First-principles data

## Hf2 N4 Nb1 V1 in Cm, monoclinic
r2SCAN+D3(BJ) results
calculated energy gap: 0.00 eV

## C3 Ta1 Ti2(11-20) surface in P-3m1, trigonal, 9.2 Å film
r2SCAN+SOC results
remark: doubtful: it includes the strain energy of another functional's geometry
surface energy per unit area: 3.85 J/m²

## La2 Pd1 Zn1 in P2_1/m, monoclinic, neutral missing Pd atom, 32-atom cell
r2SCAN meta-GGA results
density of states N(E) averaged over approximately E_F ± 0.4 eV: 0.961 states/eV per atom

## Ag1 Au5 Ga6 Zn3 in C2/m, monoclinic, far pair
r2SCAN meta-GGA results
density of states N(E) averaged over approximately E_F ± 0.4 eV: 0.346 states/eV per atom
defect–defect interaction energy (negative if attractive): -0.007 eV

## Bi1 Cu4 In4 Sb3 in P-43m, cubic
BEEF-vdW results
remark: doubtful: it includes the strain energy of another functional's geometry
ΔE_f: 0.09 eV per atom

## ordered In0.75Ga0.25Se0.5S0.5 in P3m1, trigonal, substitutional Sn on the In site (site 4 of 6), 1 in 18
r2SCAN+D3(BJ) results
energy of substitution: 1.67 eV

## H1 Li1 Se1 in Cc, monoclinic, substitutional S on the Se site, 1 in 24
HSE06 hybrid DFT results
a: 5.853 Å
b: 5.861 Å
c lattice constant: 6.383 Å
mean dopant–nearest-neighbour distance: 1.345 Å
lattice volume change on a per-atom basis: -0.617 %

## ordered Cd0.75Zn0.25S0.25Se0.75 in Amm2, orthorhombic, neutral missing Se atom (next to 2 Cd and 2 Zn), 32-atom cell, from the pure elements
DFT (PBEsol) results
defect formation energy: 3.08 eV

## Ag1 In1 Pd2 Sc4 in R-3m, rhombohedral
DFT (PBEsol) results
density of states N(E) averaged over approximately E_F ± 0.2 eV: 0.694 states/eV per atom
polycrystalline shear modulus in the Voigt-Reuss-Hill approximation: 33.73 GPa
Young's modulus (Voigt–Reuss–Hill average): 91.16 GPa
elastic stiffness c11: 151.6 GPa
elastic stiffness c12: 85.28 GPa
elastic stiffness c13: 71.68 GPa

## ordered Hf0.5Zr0.5S0.75Se1.25 in P1, triclinic
r2SCAN+D3(BJ) results
a: 3.722 Å
b: 6.451 Å
c lattice constant: 12.71 Å

## La1 Mg4 Sr1 in F-43m, cubic, neutral Mg interstitial, 24-atom cell, from the pure elements
DFT (PBEsol) results
defect formation energy: 1.90 eV

## ScMn3Ni8 in P3m1, Mo substituting for Mn (next to 3 Mn, 12 Ni and 1 Sc), 1 in 9
r2SCAN meta-GGA results
remark: doubtful
energy of substitution: 1.19 eV